Computed values

Formula & System & Theory & Remark & Result \\
\hline
a-Si₃N₄ slab terminated by NH₂ (4.3 nm⁻²) and NH (4.3 nm⁻²) & reaction MoF6 → MoF5* + F* at a full inhibitor layer of acetic acid (bound by AcOH + NH2* → C2H3O2* + NH3; 4.3 per nm²), less one molecule per cell,, 1.16 nm² slab cell, gas phase at 10 Pa & transition-state theory on HSE06-D3(BJ)//r2SCAN+rVV10 & not checked against measurements; its edge-sharing tetrahedra may be unusually reactive; one patch of a glass that a learned potential made; the slab has a lower form; with estimated vibrations & Ea(from adsorbed state, 400 °C) in the Arrhenius rate law 0.60 eV; log10[k(400 °C)/s⁻¹] for the adsorbed precursor state reacting 8.2; log10(k_−1/s⁻¹) for the reverse step at 400 °C 5.3; lg(rf / s⁻¹) per site, reverse reaction excluded, T = 400 °C 0.1 \\
F-43m InAs containing 5.6×10²⁰ cm⁻³ of C_As defects (3.12% of As sites) & ordered neutral dopants, r2SCAN+rVV10 lattice parameters of the pristine host, spin-orbit coupling neglected & HSE06 on r2SCAN geometries & not checked against measurements & doping-induced valence band edge shift (aligned at the host cores) 0.047 eV; unfolded spectral weight of the valence band maximum 98 %; C character at the top of the valence band 1.9 %; CBM shift upon doping, with host-core alignment -0.057 eV; spectral weight retained by the conduction band edge 97 %; fraction of the conduction band edge state on carbon 2.2 % \\
gaseous Ti(NEtMe)2 & name: bis(ethylmethylamido)titanium & binary-encounter-Bethe (BEB) theory on Hartree-Fock orbitals with an ωB97M-V threshold & not checked against measurements; Hartree-Fock's electronic state may differ from DFT's & total electron impact ionisation cross-section at 8 eV 0.429 Å²; total electron impact ionisation cross-section at 10 eV 1.12 Å²; total electron impact ionisation cross-section at 12 eV 2.07 Å²; total electron impact ionisation cross-section at 15 eV 4.24 Å²; total electron impact ionisation cross-section at 20 eV 9.41 Å²; total electron impact ionisation cross-section at 30 eV 17.1 Å² \\
clean Ru(0001) surface & (2,4-dimethylpentadienyl)(ethylcyclopentadienyl)ruthenium adsorbed on a full inhibitor layer of aniline (bound by aniline → C6H6N* + ½ H2; 1.9 per nm²), A = 1.57 nm² per cell & rev-vdW-DF2//r2SCAN+rVV10 & not checked against measurements & ΔE_ads for the molecularly adsorbed state (negative = stable) -0.90 eV \\
the reaction Co(acac)2(g) + SiHCl3(g) + 2 H2(g) → CoSi(s) + 2 CH3CCH(g) + C2H4(g) + 2 CO(g) + 3 HCl(g) + 2 H2O(g) & acac: acetylacetonate & ωB97M(2) with measured sublimation enthalpies and rev-vdW-DF2's formation energy of the solid & the same calculation in ωB97M-V missed its lab check & reaction enthalpy at 298 K 6.17 eV \\
B_Co in CoAl(110) (Al/Co-terminated, site depth 4.1 Å) & - & rev-vdW-DF2 & run without spin, though it may be magnetic & height h of B above the top atoms of the bare surface -3.69 angstrom; shift of B from its lattice site 0.58 angstrom; nearest B–Al separation 2.16 angstrom; nearest B–Co separation 2.42 angstrom; Bader charge on B -1.48 e; max. host atom displacement 0.26 angstrom \\
reaction CuCl* + Al* → AlCl* + Cu* on Al-terminated θ-CuAl2(001) & - & harmonic transition-state theory on RPBE//rev-vdW-DF2 & the surface itself rearranges; the saddle is only one stage's, and another may be higher; DFT didn't follow the whole path & 300 °C reverse rate constant per site at unit coverages, log10(k/s⁻¹) 11.7 \\
BaTiO₃(001) thin-film capacitor (polar tetragonal P4mm phase) with TiN(001) electrodes at zero bias (short circuit) & 16 cation planes thick, ending in TiO2 below and BaO above, rock-salt TiN strained to fit the film, abrupt single-domain model, polarized toward the top interface & PBEsol with a finer k-mesh on r2SCAN+rVV10 geometries & the same calculation in HSE06 missed its lab check; the electrode is strained by up to 6.1%; carriers spilled into the film in r2SCAN+rVV10, so barriers and fields reflect a pinned band edge, not the interface & electron Schottky barrier height with polarization pointing away from the interface -0.01 eV; n-type Schottky barrier with polarisation pointing towards the interface -0.15 eV; hole injection barrier at the electrode from which the polarization points away 1.83 eV; p-type Schottky barrier with polarisation pointing towards the interface 1.97 eV \\